## orthorhombic NbCa₃N₃ (space group No. 63)
r²SCAN results
crystal density: 3.547 g/cc
average nearest-neighbor distance: 2.162 Å
unit-cell parameter a: 8.763 Å
unit-cell edge length b: 10.64 Å
length of lattice vector c: 5.127 Å
mean Nb-site bond distance (CN = 3): 1.944 Å

## cubic Li₂RbSb (space group No. 225)
GGA-PBEsol results
crystal density: 3.740 g/cc
average nearest-neighbor distance: 3.171 Å
unit-cell parameter a: 7.323 Å
mean Rb-site bond distance (CN = 8): 3.171 Å

## monoclinic CdZnHgSe₃ (space group No. 9)
HSE results
crystal density: 6.303 g/cc
average nearest-neighbor distance: 2.536 Å
unit-cell parameter a: 7.341 Å
unit-cell edge length b: 12.76 Å
length of lattice vector c: 7.331 Å
β (conventional cell): 109.2 °

## rhombohedral Cu₄CaP₂ (space group No. 166)
r²SCAN results
crystal density: 5.743 g/cc
average nearest-neighbor distance: 2.424 Å
unit-cell parameter a: 3.993 Å
length of lattice vector c: 22.37 Å
mean P-site bond distance (CN = 4): 2.330 Å

## Sn3TeS3Se2 (space group P3m1)
r2SCAN+D3(BJ) results
crystal density: 5.318 g/cc
average nearest-neighbor distance: 2.661 Å
unit-cell parameter a: 3.779 Å
length of lattice vector c: 18.63 Å
mean Sn-site bond distance (CN = 6): 2.685 Å

## tetragonal YSbV₂O₈ (space group No. 119)
r²SCAN results
crystal density: 4.547 g/cc
average nearest-neighbor distance: 1.810 Å
unit-cell parameter a: 7.132 Å
length of lattice vector c: 6.325 Å
mean Sb-site bond distance (CN = 8): 2.378 Å

## cubic Au₃CuI₄ (space group No. 215)
r²SCAN results
crystal density: 7.535 g/cc
average nearest-neighbor distance: 2.682 Å
unit-cell parameter a: 6.350 Å
mean interatomic distance between copper and its 4 nearest neighbouring atoms: 2.613 Å
mean interatomic distance between gold and its 4 nearest neighbouring atoms: 2.798 Å

## Hf2Zr3NbN6 (space group P-6m2)
r²SCAN results
crystal density: 9.585 g/cc
average nearest-neighbor distance: 2.253 Å
unit-cell parameter a: 3.133 Å
length of lattice vector c: 16.46 Å
mean Zr-site bond distance (CN = 6): 2.281 Å